First-principles data

Within r2SCAN-D4/SMD//B3LYP-D4, the aqueous-phase reaction of GeH3-OH with F⁻ that breaks the Ge–O bond (3 further explicit waters, etchant at 1 mol/L, associative path) (remark: this method missed its lab check; the change with temperature is unreliable; rough, as its top isn't a saddle) is found to have a log10 of the Eyring rate constant per bond (s⁻¹) at 80 °C and 1 M etchant of -0.5.
the aqueous cleavage of the Sn-O bond of Sn(OH)3-OSn(OH)2CH3 (a cluster model of a tin-oxo resist) by F⁻ (3 further explicit waters, etchant at 1 mol/L, a path on which the metal first binds the new group) was studied in LC-ωPBE-D3(BJ)/SMD//B3LYP-D4 (remark: this method missed its lab check; the change with temperature is unreliable; the metal has fewer neighbors than in many solids, so may react far more easily than its film; the metal may hold too few waters; ωB97M-V's barriers on metals are below measured ones; forms with a further bridge, which can be much lower, were left out), where its log10 of the Eyring rate constant per bond (s⁻¹) at 80 °C and 1 M etchant equals 6.5.
Si-O bond cleavage in Si(OH)3-OH by H3PO4 in aqueous solution (no further explicit waters, etchant at 1 mol/L, associative path) was studied in DLPNO-CCSD(T)/CBS//B3LYP-D4 plus ωB97M-V/SMD solvation (remark: this method missed its lab check; the change with temperature is unreliable), where its log10 of the Eyring rate constant per bond (s⁻¹) at 80 °C and 1 M etchant equals 1.8 and its log10 of the Eyring rate constant per bond (s⁻¹) at 160 °C and 1 M etchant equals 2.2.
Within ωB97M-V/C-PCM//B3LYP-D4, the aqueous cleavage of the Si-O bond of Si((CH2)3NH2)(OH)2-OSiH3 (a cluster model of a low-k film or a silane's monolayer) by H3PO4 (3 further explicit waters, etchant at 1 mol/L, associative path) (remark: this method missed its lab check; the change with temperature is unreliable) is found to have a log10 of the Eyring rate constant per bond (s⁻¹) at 80 °C and 1 M etchant of 5.0 and a log10 of the Eyring rate constant per bond (s⁻¹) at 160 °C and 1 M etchant of 5.7.
Si–Si scission by aqueous NH4⁺/HF2⁻ in SiH(SiH3)(OH)-SiH3 (Si cluster model) (3 further explicit waters, etchant at 1 mol/L, its parts already together, associative path) was studied in ωB97M-V/C-PCM//B3LYP-D4 (remark: this method missed its lab check; the change with temperature is unreliable), where its log10 k (Eyring, per bond, k in s⁻¹, 80 °C, 1 M preassociated etchant) equals 0.0.
Within ωB97M-V/C-PCM//B3LYP-D4, the aqueous reaction Si(OH)2F-NHSiH3 + H2F3⁻ (Si–N scission, SiN_x cluster model) (3 further explicit waters, etchant at 1 mol/L, associative path) (remark: this method missed its lab check; the change with temperature is unreliable; ωB97M-V's Si-N barriers are far below those from measured etch rates) is found to have a log10 of the Eyring rate constant per bond (s⁻¹) at 80 °C and 1 M etchant of 3.8.
the aqueous cleavage of the Si-N bond of SiF2-NH in the ring SiF2NH(SiH2NH) (a cluster model of silicon nitride) by HF (3 further explicit waters, etchant at 1 mol/L, associative path) was studied in PBE0-D3(BJ)/SMD//B3LYP-D4 (remark: this method missed its lab check; the change with temperature is unreliable; ωB97M-V's Si-N barriers are far below those from measured etch rates), where its log10 of the Eyring rate constant per bond (s⁻¹) at 80 °C and 1 M etchant equals 6.6.
Within r2SCAN-D4/SMD//B3LYP-D4, hydrolytic cleavage of the silicon–nitrogen bond of the SiBN model compound Si(NH2)3-NHBH2 facilitated by aqueous H3PO4 (3 further explicit waters, etchant at 1 mol/L, associative path) (remark: this method missed its lab check; the change with temperature is unreliable; probably overstates the barrier, as another protonated group would leave first; ωB97M-V's Si-N barriers are far below those from measured etch rates) is found to have a log10 of the Eyring rate constant per bond (s⁻¹) at 80 °C and 1 M etchant of -1.0 and a log10 of the Eyring rate constant per bond (s⁻¹) at 160 °C and 1 M etchant of 1.7.
the aqueous scission of the silicon–oxygen bond in Si(OSiH3)3-OH (a molecular model for SiO2) by H3PO4 in the presence of H3O⁺ (3 further explicit waters, etchant at 1 mol/L, its parts already together, associative path) was studied in r2SCAN-D4/SMD//B3LYP-D4 (remark: this method missed its lab check; the change with temperature is unreliable), where its log10 k (Eyring, per bond, k in s⁻¹, 80 °C, 1 M preassociated etchant) equals 1.0 and its log10 k (Eyring, per bond, k in s⁻¹, 160 °C, 1 M preassociated etchant) equals 1.1.
the aqueous cleavage of the Ge-Ge bond of Ge(OGeH3)2(GeH3)-GeH3 (a cluster model of germanium under its native oxide) by water (3 further explicit waters, in pure water, associative path) was studied in r2SCAN-D4/SMD//B3LYP-D4 (remark: this method missed its lab check; the change with temperature is unreliable; ωB97M-V's barriers for Ge and SiGe are far above those from measured etch rates), where its decadic logarithm of the Eyring–Polanyi rate per bond in s⁻¹ at 80 °C in neat water equals -7.3 and its decadic logarithm of the Eyring–Polanyi rate per bond in s⁻¹ at 160 °C in neat water equals -5.4.
the aqueous oxidation of the Si-P bond of SiH2(OH)-PH2 (a cluster model of phosphorus-doped silicon) by ClO⁻ (3 further explicit waters, etchant at 1 mol/L, multistep oxidation) was studied in PBE0-D3(BJ)/SMD//B3LYP-D4 (remark: this method missed its lab check; the change with temperature is unreliable; only the oxidant's O transfer was searched, and its Cl transfer may be much faster), where its log10 of the Eyring rate constant per bond (s⁻¹) at 80 °C and 1 M etchant equals 5.8.
Within DLPNO-CCSD(T)/CBS//B3LYP-D4 plus ωB97M-V/SMD solvation, the reaction of aqueous HF2⁻ and NH4⁺ with Si(SiH3)F2-H that breaks its Si-H bond (a cluster representing silicon) (3 further explicit waters, etchant at 1 mol/L, its parts already together, associative path) (remark: this method missed its lab check; the change with temperature is unreliable) is found to have a log10 k (Eyring, per bond, k in s⁻¹, 80 °C, 1 M preassociated etchant) of 4.7.
Within LC-ωPBE-D3(BJ)/SMD//B3LYP-D4, the Ge–H bond of the Ge cluster GeH2(GeH3)–H oxidized by aqueous H2O2 in the presence of NH3 (3 further explicit waters, etchant at 1 mol/L, its parts already together, one-step oxidation) (remark: this method missed its lab check; the change with temperature is unreliable; B3LYP-D4 and ωB97M-V disagree, so the saddle may be misplaced; ωB97M-V's barriers for Ge and SiGe are far above those from measured etch rates) is found to have a log10 k (Eyring, per bond, k in s⁻¹, 80 °C, 1 M preassociated etchant) of -15.3.
HF-mediated Si–O bond scission in the SiO2 model cluster Si(OSiH3)F2-OSiH3 in water (2 further explicit waters, etchant at 1 mol/L, associative path) was studied in ωB97M-V/C-PCM//B3LYP-D4 (remark: this method missed its lab check; the change with temperature is unreliable), where its log10 of the Eyring rate constant per bond (s⁻¹) at 80 °C and 1 M etchant equals 3.3.
the aqueous cleavage of the Si-Si bond of SiH(OH)2-SiH3 (a cluster model of silicon) by water (helped by H3PO4) (3 further explicit waters, etchant at 1 mol/L, direct path with no adduct) was studied in PBE0-D3(BJ)/SMD//B3LYP-D4 (remark: this method missed its lab check; the change with temperature is unreliable), where its log10 of the Eyring rate constant per bond (s⁻¹) at 80 °C and 1 M etchant equals -3.1 and its log10 of the Eyring rate constant per bond (s⁻¹) at 160 °C and 1 M etchant equals -2.0.
Within r2SCAN-D4/SMD//B3LYP-D4, Ga–N bond cleavage in Ga(OH)2(H2O)-NHGa(OH)2(H2O) (a cluster model of GaN) by HF2⁻ in aqueous solution (3 further explicit waters, etchant at 1 mol/L, a path on which the metal first binds the new group) (remark: this method missed its lab check; the change with temperature is unreliable; the metal has fewer neighbors than in many solids, so may react far more easily than its film; the metal may hold too few waters; ωB97M-V's barriers on metals are below measured ones; forms with a further bridge, which can be much lower, were left out) is found to have a log10 of the Eyring rate constant per bond (s⁻¹) at 80 °C and 1 M etchant of 4.5.
aqueous-phase Si–N bond scission in the SiCN cluster model Si(CH3)3-NHSiH3 by HF in the presence of H3PO4 (3 further explicit waters, etchant at 1 mol/L, its parts already together, direct path with no adduct) was studied in LC-ωPBE-D3(BJ)/SMD//B3LYP-D4 (remark: this method missed its lab check; the change with temperature is unreliable; a lower path may exist; ωB97M-V's Si-N barriers are far below those from measured etch rates), where its log10 k (Eyring, per bond, k in s⁻¹, 80 °C, 1 M preassociated etchant) equals 6.4 and its log10 k (Eyring, per bond, k in s⁻¹, 160 °C, 1 M preassociated etchant) equals 5.8.
Within LC-ωPBE-D3(BJ)/SMD//B3LYP-D4, hydrolytic cleavage of the silicon–oxygen bond of the SiO2 model compound Si(OSiH3)2F-OSiH3 by H3O⁺ in aqueous acid (3 further explicit waters, etchant at 1 mol/L, associative path) (remark: this method missed its lab check; the change with temperature is unreliable; probably too high, as the hydronium must stay beside the bond) is found to have a log10 of the Eyring rate constant per bond (s⁻¹) at 80 °C and 1 M etchant of -1.8 and a log10 of the Eyring rate constant per bond (s⁻¹) at 160 °C and 1 M etchant of -1.1.
Within PBE0-D3(BJ)/SMD//B3LYP-D4, H3O⁺-driven hydrolytic Si–O bond breaking in aqueous solution for Si(C6H5)(OH)2–OSiH3, a cluster model of a low-k film or silane monolayer (3 further explicit waters, etchant at 1 mol/L, associative path) (remark: this method missed its lab check; the change with temperature is unreliable; probably too high, as the hydronium must stay beside the bond) is found to have a log10 of the Eyring rate constant per bond (s⁻¹) at 80 °C and 1 M etchant of -0.7 and a log10 of the Eyring rate constant per bond (s⁻¹) at 160 °C and 1 M etchant of 0.0.
Within LC-ωPBE-D3(BJ)/SMD//B3LYP-D4, the aqueous cleavage of the Si-N bond of Si(NH2)(OH)2-NHSiH3 (a cluster model of silicon nitride) by H2PO4⁻ (3 further explicit waters, etchant at 1 mol/L, associative path) (remark: this method missed its lab check; the change with temperature is unreliable; probably overstates the barrier, as another protonated group would leave first; ωB97M-V's Si-N barriers are far below those from measured etch rates) is found to have a log10 of the Eyring rate constant per bond (s⁻¹) at 80 °C and 1 M etchant of 6.7 and a log10 of the Eyring rate constant per bond (s⁻¹) at 160 °C and 1 M etchant of 7.1.
hydrolysis of the Si–O bond in the SiO2 cluster model Si(OSiH3)(OH)2-OSiH3 by H2O in aqueous solution (no further explicit waters, etchant at 1 mol/L, associative path) was studied in ωB97M-V/C-PCM//B3LYP-D4 (remark: this method missed its lab check; the change with temperature is unreliable), where its decadic logarithm of the Eyring–Polanyi rate per bond in s⁻¹ at 80 °C in neat water equals -9.0 and its decadic logarithm of the Eyring–Polanyi rate per bond in s⁻¹ at 160 °C in neat water equals -6.0.
hydrolysis of the Ge–O bond in the GeO cluster model Ge(OH)-OGeOH by H2O in aqueous solution (3 further explicit waters, in pure water, associative path) was studied in ωB97M-V/C-PCM//B3LYP-D4 (remark: this method missed its lab check; the change with temperature is unreliable), where its decadic logarithm of the Eyring–Polanyi rate per bond in s⁻¹ at 80 °C in neat water equals 6.6 and its decadic logarithm of the Eyring–Polanyi rate per bond in s⁻¹ at 160 °C in neat water equals 6.3.
HF-mediated Ge–Si bond scission in the SiGe model cluster Ge(SiH3)(OH)2-SiH3 in water (4 further explicit waters, etchant at 1 mol/L, direct path with no adduct) was studied in PBE0-D3(BJ)/SMD//B3LYP-D4 (remark: this method missed its lab check; the change with temperature is unreliable; ωB97M-V's barriers for Ge and SiGe are far above those from measured etch rates), where its log10 of the Eyring rate constant per bond (s⁻¹) at 80 °C and 1 M etchant equals -10.2.
Within r2SCAN-D4/SMD//B3LYP-D4, the aqueous oxidation of the Ge-Ge bond of GeH2(GeH3)-GeH3 (a cluster model of germanium) by H2O2 (6 further explicit waters, etchant at 1 mol/L, one-step oxidation) (remark: this method missed its lab check; the change with temperature is unreliable; another saddle is lower in this method; ωB97M-V's barriers for Ge and SiGe are far above those from measured etch rates) is found to have a log10 of the Eyring rate constant per bond (s⁻¹) at 80 °C and 1 M etchant of -8.7.